{"formula": "ZB GaAs", "case": "Au_Ga defect, charge 0, spin 1, about C3v symmetry, nucleus: As with 3 Ga at 2.42 to 2.43 Å and 1 Au at 2.47 Å, 2.47 Å from the atom with the most spin", "xc": "DD-PBE0 on HSE06 geometries", "remark": "the ground state is unsure; sensitive to the k-mesh; rough, as it's sensitive to the k-mesh; the isotropic part lacks core polarization", "isotropic ⁷⁵As hyperfine coupling a [MHz]": -16.9, "axial ⁷⁵As hyperfine coupling b (A∥ = a + 2b) [MHz]": -4.79}